First-principles data

Cd2TeS [Pmc21] was studied in the study of doping limits (r2SCAN, against HSE06's band edges), where its p-type pinning level E<sub>pin</sub> − E<sub>VBM</sub> equals -0.41 eV and its n-type doping limit below the conduction band minimum equals -0.83 eV.
Y2Zr5O12S [P21/m] was studied in r2SCAN+rVV10, where its magnetic moment per atom equals 0.00 μ_B/atom.
an Ag<sub>2</sub>SnSe<sub>2</sub>S(100) slab [Cmc2<sub>1</sub>, #36] was studied in r2SCAN+rVV10, where its valence band maximum below the vacuum level equals 5.57 eV.
RaPb<sub>2</sub>TeSe<sub>2</sub> [Cmcm, #63] was studied in r2SCAN+rVV10, where its computed lowest direct bandgap equals 1.38 eV.
The (011) surface of Cs6NaPb5Br18 [P-1] was studied in r2SCAN+rVV10, where its E<sub>surf</sub> equals 0.24 J/m².
Within the study of a defect in HSE06 (with r2SCAN+rVV10's lattice and size correction), I vacancy in Cu2HfI6 [P21/c] is found to have a HSE06 donor ionization energy of 0.40 eV and a HSE06-calculated depth ΔE of the deepest defect level from the closer of E<sub>c</sub> and E<sub>v</sub> of 0.40 eV.
The (12-1) surface of Ba9Bi2Te6 [P21/c] was studied in r2SCAN+rVV10 (remark: may be polar), where its E<sub>surf</sub> equals 0.55 J/m².
Within DFT-r2SCAN, Ti<sub>5</sub>Al<sub>7</sub> [C2/m, #12] is found to have a density of 3.72 g/cm^3, an energy relative to competing phases of 19 meV atom⁻¹, a cohesion energy of 4.49 eV/atom and a density of states at the Fermi level of 0.62 per eV per atom.
Within DFT-r2SCAN, ZnAlIO<sub>6</sub> [P-31c, #163] is found to have a bulk modulus B of 149 GPa.
The (101) surface of MoNi14Si [P4/mmm] was studied in DFT-r2SCAN (remark: on the MoNi7 side of (101), N next to Mo, H to Ni), where its r2SCAN energy of NH<sub>3</sub> fragments coadsorbed on neighboring sites equals -1.34 eV.
HgCd7Te8 [F-43m] was studied in r2SCAN+rVV10, where its formation energy from the elements equals -0.47 eV/atom.
NiGaAl [F-43m] was studied in DFT-r2SCAN, where its magnetic moment per atom equals 0.00 μ_B/atom.